Computed values

Calculations on LiCoBr2F (P21/m) with r²SCAN+U yield a ρ of 4.20 g/cm3 and a signed distance to the hull of all other phases (positive above) of 17 meV per atom. With DFT (r2SCAN), we obtain for orthorhombic GeIrO4 (#65) a cell volume per atom of 10.1 Å³ per atom.